Crystal & Case & Method & Remark & Relative energy with respect to the ferroelectric Pca2_1 film [meV per formula unit] \\
\hline
tetragonal (P42/nmc) ZrO2 with Gd on 6.25% of the cation sites and compensating vacancies on 1.56% of the O sites & clamped to the polar phase's (111) plane at -1% biaxial strain, in its own lowest orientation, one quasi-random Zr30Gd2O63 cell & HSE06 on r2SCAN+rVV10 geometries & the same calculation in r2SCAN+rVV10 missed its lab check & 4.3 \\
Hf$_{0.5}$Zr$_{0.5}$O$_{2}$:Sc (Pca2₁, 6.25% cation-site substitution, 1.56% of O sites vacant for charge balance) & ε$_{xx}$ = ε$_{yy}$ = -2% referred to the polar phase's (001) plane, this phase's own lowest-energy orientation, one SQS realization, Hf$_{15}$Zr$_{15}$Sc$_{2}$O$_{63}$ & DFT-LDA & not checked against measurements & -25.9 \\
ZrO$_{2}$:Sr (Pca2₁, 3.12% cation-site substitution, 1.56% of O sites vacant for charge balance) & ε$_{xx}$ = ε$_{yy}$ = -1% referred to the polar phase's (111) plane, this phase's own lowest-energy orientation, one SQS realization, Zr$_{31}$SrO$_{63}$ & HSE06 on r2SCAN+rVV10 geometries & not checked against measurements & 0.0 \\
nonpolar orthorhombic Pbcn polymorph of HfO$_{2}$ at an Al cation fraction of 6.25% and a compensating O-vacancy site fraction of 1.56% & ε$_{xx}$ = ε$_{yy}$ = -2% referred to the polar phase's (001) plane, this phase's own lowest-energy orientation, one SQS realization, Hf$_{30}$Al$_{2}$O$_{63}$ & HSE06 on r2SCAN+rVV10 geometries & not checked against measurements & -48.5 \\